Calculated properties

Task: estimate the TPSS result for the Cl_Te defect in MoSe₆Te₂W₃ (Cm, #8) (1 in every 4 substituted) (remark: doubtful: it includes the strain energy of another functional's geometry).
Answer: energy of substitution 0.1 eV

Task: estimate the HSE06 result for the V_La⁰ defect in Al₂LaPt₃ (Cmcm, #63) (24-atom simulation cell).
Answer: density of states N(E) averaged over approximately EF ± 0.4 eV 0.314 states/eV per atom

Q: What does LDA give for the S_Te defect (3-fold site) in hexagonal Sb₂Te (P3̄m1, #164) (1 in every 12 substituted) (remark: doubtful: it includes the strain energy of another functional's geometry)?
A: The energy of substitution is -0.1 eV.

Task: estimate the PBEsol result for Ag4CuZn5 (P4/mmm).
Answer: mean atomic volume 15 A^3/atom